{"formula": "ZnRhZrMg", "sg": "F4̄3m, No. 216", "case": "substitutional cadmium on the magnesium site, 1 in 8", "xc": "DFT (PBEsol)", "electronic density of states near the Fermi level (within about 0.4 eV) [states/eV per atom]": 0.649}